Simulation summary

Compound & Symmetry & Theory & Result \\
\hline
AuBa8Zn2 & No. 12 & DFT-r2SCAN & E_f -0.18 eV/atom \\
Ca2Zn2Al & Immm & DFT-r2SCAN & number of electrons in occupied 3d states per Zn atom 10; occupied Zn 3d band centre relative to EF -7.45 eV; number of electrons in occupied 3p states per Al atom 3.7; occupied Al 3p band centre relative to EF -2.03 eV \\
NbRu2Ti & No. 123 & DFT-r2SCAN & number of electrons in occupied 3d states per Ti atom 2.7; occupied Ti 3d band centre relative to EF -3.12 eV; number of electrons in occupied 4d states per Nb atom 4.1; occupied Nb 4d band centre relative to EF -3.29 eV; number of electrons in occupied 4d states per Ru atom 7.3; occupied Ru 4d band centre relative to EF -3.42 eV \\
CoNi2Sr & No. 166 & DFT-r2SCAN & real part of the relative permittivity at 633 nm -2.2; imaginary part of the relative permittivity at 633 nm 13 \\
Al2Ga3Zn3 & No. 2 & DFT-r2SCAN & C11 97.3 GPa; C12 57.5 GPa; C13 58.4 GPa; C22 108 GPa; C23 50.5 GPa; C33 116 GPa \\
C22H14Cl2F4N6O2Zn & No. 5 & DFT-HSE06 & computed band gap Eg 3.30 eV \\
Ge2Ni4Sc3Si2 & No. 71 & DFT-r2SCAN & Sc 3d PDOS at EF (states/eV/Sc atom) 0.52; Ni 3d PDOS at EF (states/eV/Ni atom) 0.40; Ge 4s PDOS at EF (states/eV/Ge atom) 0.012; Ge 4p PDOS at EF (states/eV/Ge atom) 0.25; Si 3p PDOS at EF (states/eV/Si atom) 0.28 \\
K3PmDy2S6 & C2/m & r2SCAN+rVV10 & energy offset between the first and second valence bands 0.00 eV \\
Ag4Au3In & No. 71 & DFT-r2SCAN & number of electrons in occupied 4d states per Ag atom 9.9; occupied Ag 4d band centre relative to EF -4.74 eV; number of electrons in occupied 5d states per Au atom 9.7; occupied Au 5d band centre relative to EF -4.61 eV; number of electrons in occupied 5s states per In atom 1.4; occupied In 5s band centre relative to EF -5.92 eV \\
CrCuHfS4 & No. 3 & DFT-r2SCAN & distance between the nearest copper and sulfur atoms 2.35 Å; distance between the nearest chromium and sulfur atoms 2.41 Å; distance between the nearest hafnium and sulfur atoms 2.49 Å \\
F9Na2Rb3Rh & No. 164 & r2SCAN shifted to the HSE06 gap & computed excess of the optical onset over the energy gap 0.01 eV; E_onset (direct absorption, α = 10/μm) 5.00 eV; α_direct at λ = 589 nm 1.1 per μm; ideal PCE at 0.5 μm absorber thickness (direct transitions only) 18.8 % \\
C13H18N2O7 & No. 1 & r2SCAN+rVV10 & hole effective mass at 18° from [10−1] 6.7 m₀; hole effective mass at 8° from [101] 12 m₀ \\
PaHBr2 & P63/mmc & r2SCAN+rVV10 & Im ε_inter at ħω = 3 eV 0.60; Im ε_inter at ħω = 5 eV 1.8 \\
AsCrO5 & No. 14 & r2SCAN+U+rVV10 & electron band mass 6.70 m₀ \\
half-Heusler BiHfRh & - & DFT-r2SCAN & mean Hf Bader volume 15.6 Å^3; mean Rh Bader volume 22.4 Å^3; mean Bi Bader volume 26.9 Å^3 \\
AgSb(SO4)2 & R-3 & DFT-HSE06 & computed band gap Eg 4.76 eV \\